{"formula": "a-InGaZnO4 (low density, 5.24 g/cc)", "case": "O atom (bonded to 1 In and 2 Ga; 3.29 Å from the defect) at an O vacancy (charge +2; the missing O was bonded to 2 Ga and 1 Zn; nearest metals Ga at 2.3 Å, Ga at 2.8 Å, Zn at 3.4 Å and In at 4.0 Å)", "xc": "r2SCAN meta-GGA", "remark": "such values missed their lab check; a learned potential made the glass", "¹⁷O quadrupolar coupling constant C_Q [MHz]": 4.63, "EFG asymmetry parameter η": 0.83}
{"formula": "HN(CH3)2 on clean Mo(110)", "case": "coverage 0.89 per nm², intact", "xc": "r2SCAN+rVV10", "shortest adsorbate–surface N–Mo distance [Å]": 2.32, "largest C-N bond length change, adsorbed minus free molecule [Å]": 0.023}
{"formula": "amorphous Si3N4 with surface densities of 4.3 NH2 and 4.3 NH per nm²", "case": "reaction N-H* + MoO2Cl2 → N-MoO2Cl* + HCl at a full inhibitor layer of benzotriazole (bound by benzotriazole + NH2* → C6H4N3* + NH3; 3.4 per nm²), less one molecule per cell,, 1.16 nm² cell", "xc": "r2SCAN+rVV10", "remark": "one patch of a glass that a learned potential made; the slab has a lower form", "Mo–N distance between the reacting atoms in the transition state [Å]": 1.92, "N–H distance between the reacting atoms in the transition state [Å]": 1.80, "Mo–Cl distance between the reacting atoms in the transition state [Å]": 3.89, "H–Cl distance between the reacting atoms in the transition state [Å]": 1.32}
{"formula": "gas-phase reaction Al(EtCp)(CH3)2 → Al(EtCp)(CH3) + CH3", "xc": "r2SCAN-D4//PBE0-D3(BJ)", "remark": "not checked against measurements", "reaction enthalpy ΔrH at T = 298 K [kJ mol⁻¹]": 296.4}
{"formula": "O-terminated TiN(111) (1 ML of O on the sites of the next N layer, with H on one third of the O atoms)", "case": "C atom (bonded to 3 H and C; one of 3 alike) of intact adsorbed AlEt3, coverage 1.08 per nm²", "xc": "PBEsol ΔSCF on r2SCAN+rVV10 geometries", "remark": "its lab check passed, but had no case like this; an idealized termination; the hole is probably overscreened in this small cell", "C 1s BE (vs. EF, one-point calibration to experiment) [eV]": 284.57}
{"formula": "surface reaction C2H4* → CH2CH* + H* on the Al-terminated γ-TiAl(110) surface", "xc": "harmonic transition-state theory on RPBE//rev-vdW-DF2", "remark": "the reactant is unbound in this method, so this means little", "log10 of the rate constant of the forward reaction in s⁻¹ at 200 °C": 9.5, "log10 of the rate constant of the forward reaction in s⁻¹ at 300 °C": 10.1, "log10 of the rate constant of the forward reaction in s⁻¹ at 400 °C": 10.6}
{"formula": "ZrO2 with the monoclinic P21/c structure, Gd acceptors on 6.25% of the cation sublattice, O-site vacancies (1.56%) providing charge compensation", "case": "clamped to the polar phase's (001) plane at -1% biaxial strain, in its own lowest orientation, one quasi-random Zr30Gd2O63 cell", "xc": "r2SCAN+rVV10", "unit-cell volume per cation site [Å³]": 34.94, "σin-plane, mean (+ tensile, − compressive) [GPa]": -5.5}
{"formula": "gas-phase DEA reaction ReO3(NH2) + e⁻ → ReO2(NH2) + O⁻", "xc": "PBE0-D3(BJ)//ωB97X-D3(BJ)", "remark": "not checked against measurements", "thermochemical onset at 0 K [eV]": 4.47}
{"formula": "bare Co(0001) surface relative to amorphous SiO2 with 4.1 OH nm⁻²", "case": "initial uptake of MoO2Br2 with no inhibitor, precursor at 10 Pa", "xc": "transition-state theory on r2SCAN+rVV10 (no better than guessing on published processes)", "remark": "this method missed its lab check on sticking probabilities; first steps on ideal surfaces, not a film's selectivity; one patch of a glass that a learned potential made; the limits are for a further step that takes 1 s or no time; the slab has a lower form; this approach missed its lab check on selectivity; uptake on Co(0001) may be too high", "lower bound on the base-10 logarithm of the uptake rate on Co(0001) relative to SiO2 at 250 °C": 2.2, "lower bound on the base-10 logarithm of the uptake rate on Co(0001) relative to SiO2 at 400 °C": 2.8, "lower bound on the base-10 logarithm of the uptake rate on Co(0001) relative to SiO2 at 550 °C": 3.2, "upper limit of log10 of the uptake rate on Co(0001) over that on SiO2 at 250 °C": 4.6, "upper limit of log10 of the uptake rate on Co(0001) over that on SiO2 at 400 °C": 4.7, "upper limit of log10 of the uptake rate on Co(0001) over that on SiO2 at 550 °C": 4.7}
{"formula": "amorphous indium zinc oxide with an atomic In:Zn ratio of 1:3", "case": "O atom (bonded to 1 In and 3 Zn; 3.64 Å from the defect) at interstitial H (charge -1; as a hydroxyl; nearest metals Zn at 2.3 Å, Zn at 2.4 Å, Zn at 2.5 Å, Zn at 2.7 Å and Zn at 2.9 Å)", "xc": "LAK on r2SCAN geometries", "remark": "such values missed their lab check; a learned potential made the glass; it may ionize in a larger cell; metals trap two of the electrons, and in HSE06 such forms are almost never as stable as charge +1; includes a lasting rearrangement of the glass", "¹⁷O quadrupolar coupling constant C_Q [MHz]": -2.30}
{"formula": "pristine tungsten (100) surface", "case": "one impact of a neutral 15 eV He atom, incident along the normal, on a line that passes 1.86 Å from W at the top and 1.99 Å from W at the top, slab at 0 K, depths below the host's highest atom, negative above it", "xc": "r2SCAN molecular dynamics", "remark": "one trajectory, not a mean", "depth of the projectile at t = 0.5 fs [Å]": -2.97, "depth of the projectile at t = 2.9 fs [Å]": -2.32, "depth of the projectile at t = 5.4 fs [Å]": -1.67, "depth of the projectile at t = 7.8 fs [Å]": -1.02, "depth of the projectile at t = 10.4 fs [Å]": -0.38, "depth of the projectile at t = 13.3 fs [Å]": 0.27}
{"formula": "the reaction cyclo[CCHCHCHCH]* → CHCHCHCHC* on Ru(0001)", "xc": "optB88-vdW//rev-vdW-DF2", "remark": "not checked against measurements", "reaction energy with each species adsorbed separately [eV]": -0.84}